Calculated properties

Compound & Space group & System & Functional & Volume per atom [Å3/atom] \\
\hline
GaBNAs & P-6m2 & at 2 GPa & r²SCAN+rVV10 & 15.2 \\
GaBNP & P3m1, no. 156 & under 4 GPa & GGA-PBEsol & 11.4 \\
BeHgS2 & Cm & -0.75% biaxial strain in the (001) plane & GGA-PBEsol & 18.7 \\
Li$_5$Pt & P4/mmm, no. 123 & - & HSE & 16.7 \\